First-principles data

Q: What does ωB97M-V//r²SCAN+rVV10 give for the reaction La* + 3 Cl* + 3 CF3COOH(g) → La vacancy + La(CF3COO)3(g) + 3 HCl(g) at a top La atom (originally bonded to 8 Cl) on (10-10) LaCl3 surface (1.96 nm² surface cell) (remark: r2SCAN+rVV10 missed its lab check on which materials etch)?
A: The overall reaction energy per atom removed is 4.82 eV.

Q: What does RPBE//r²SCAN+rVV10 give for the reaction Zr* + 4 F* + 3 H(Me2amd)(g) → Zr vacancy + ZrF(Me2amd)3(g) + 3 HF(g) (Me2amd = N,N'-dimethylacetamidinate) at a top Zr atom (originally bonded to 6 F; already out on the surface, 6.4 Å from its lattice site) on F-terminated m-ZrO2(-111) (18.0 F nm⁻²) (on a reconstructed surface, cell area 1.33 nm²) (remark: r2SCAN+rVV10 missed its lab check on which materials etch; the surface has many rebuilt forms, and lower ones may exist; the surface is metastable, as it has a lower form)?
A: The overall reaction energy per atom removed is 3.51 eV.